DFT results

[HSE] alpha-aluminum oxide, nitrogen on the oxygen site complexed with a hydrogen interstitial defect, charge +1, spin 1/2, about C1 symmetry, nucleus: Al with 5 O at 1.83 to 1.94 Å, 1 N at 1.93 Å and 1 H at 2.06 Å, 1.93 Å from the atom with the most spin: quadrupole coupling constant C_Q(²⁷Al) = -4.00 MHz, η_EFG = 0.34, Voronoi spin population of the atom = 0.000 electrons, local s-channel spin population (PAW-sphere projection) = -0.002 electrons, local p-channel spin population (PAW-sphere projection) = -0.001 electrons, atomic d spin population ρ_d (PAW sphere) = 0.001 electrons